Computed values

We ran GGA-PBEsol on CsAsTe2 [R3m] (remark: doubtful) and found that its ε_s is 42.
When NaYOsH6 [F-43m] (at a pressure of 8 GPa) is calculated with GGA-PBEsol, the ε_s is 10.
When BaCaGe4S10 [P1] is calculated with r²SCAN (remark: doubtful), the ε_s is 15.
When CuBC4N4 [P-43m] (-1.5% [001] uniaxial strain) is calculated with GGA-PBEsol, the ε_s is 3.
We ran r²SCAN on BiS2 [P-1] and found that its ε_s is 43.
When Al2CTe [I-42d] is calculated with GGA-PBEsol (remark: doubtful), the ε_s is 14.
We ran GGA-PBEsol on ScBi2SbS6 [P1] (-2.4% [001] uniaxial strain) and found that its ε_s is 35.
When unstrained SiO2 (phase not stated) is measured, the static permittivity is 3.9. When moganite (SiO2) (+0.5% (010) biaxial strain) is calculated with r2SCAN+D3(BJ)-ATM, the ε_s is 4.